kesterite CZGS (space group I-4), Sn at the Zn position (Sn<sub>Zn</sub>), substitution level 1/5 by PBEsol -> substitutional energy 2.09 eV
Ni<sub>2</sub>PdS<sub>4</sub> (space group I4<sub>1</sub>/amd), Mn at the Ni position (Mn<sub>Ni</sub>), substitution level 1/8 by MACE-MPA-0 (machine-learned potential) -> substitutional energy -0.77 eV
Cd<sub>5</sub>MgS<sub>2</sub>Se<sub>4</sub> (space group R3), As at the Se position (As<sub>Se</sub>) (next to 3 Cd and 1 Mg), substitution level 1/8 by PET-OMat-S (machine-learned potential) -> substitutional energy 2.00 eV
Ti2V2GeSi (space group P4mm), Ta substituting for V, 1 in 8 by SG4 (remark: doubtful: it includes the strain energy of another functional's geometry) -> substitutional energy 0.47 eV
Ge<sub>2</sub>IrTi<sub>2</sub> (space group C2/m), Zn at the Ge position (Zn<sub>Ge</sub>) (4-fold site), substitution level 1/12 by PET-OMAD-S (machine-learned potential) -> substitutional energy 0.66 eV
MnCN2 (space group R-3m), O substituting for N, 1 in 16 by OFR2 (remark: doubtful: it includes the strain energy of another functional's geometry) -> substitutional energy 0.01 eV
YMnGeO5 (space group P-1), Sb substituting for Ge, 1 in 4 by r2SCAN+rVV10 (remark: doubtful: it includes the strain energy of another functional's geometry) -> substitutional energy 2.57 eV
langasite-type Ba<sub>3</sub>Ga<sub>3</sub>NbO<sub>14</sub>Si<sub>2</sub>, Sb at the Si position (Sb<sub>Si</sub>), substitution level 1/4 by r2SCAN+rVV10 -> substitutional energy 7.28 eV
θ-tantalum mononitride, vanadium at the Ta position, substitution level 1/18 by PBEsol -> substitutional energy 0.21 eV
CaRh2GaGe (space group I4mm), Cd substituting for Ga, 1 in 5 by N12 -> substitutional energy 1.72 eV
B<sub>4</sub>Ca<sub>2</sub>NiRh<sub>4</sub> (space group Fmmm), Au at the Rh position (Au<sub>Rh</sub>) (site 1 of 2), substitution level 1/12 by PET-OMat-S (machine-learned potential) -> substitutional energy 1.68 eV
Al<sub>2</sub>Pd (space group Pnma), Ga at the Al position (Ga<sub>Al</sub>) (10-fold site), substitution level 1/16 by MS-B86bl (remark: doubtful: it includes the strain energy of another functional's geometry) -> substitutional energy 0.16 eV
tantalum diselenide (TaSe<sub>2</sub>) (space group P-6m2), Mg at the Ta position (Mg<sub>Ta</sub>) (site 3 of 3), substitution level 1/16 by rev-vdW-DF2 (remark: doubtful: it includes the strain energy of another functional's geometry) -> substitutional energy 1.77 eV
Ru<sub>3</sub>Ta<sub>5</sub> (space group P4/mmm), Nb at the Ta position (Nb<sub>Ta</sub>) (site 3 of 3), substitution level 1/20 by PBEsol -> substitutional energy 0.13 eV
At<sub>6</sub>Fr<sub>2</sub>Th (space group Fm-3m), Cl at the At position (Cl<sub>At</sub>), substitution level 1/24 by HSE06 -> substitutional energy -0.77 eV
Ga7P4As2Sb (space group R3m), Mg substituting for Ga (site 3 of 7), 1 in 21 by PET-OMAD-S (machine-learned potential) -> substitutional energy 0.17 eV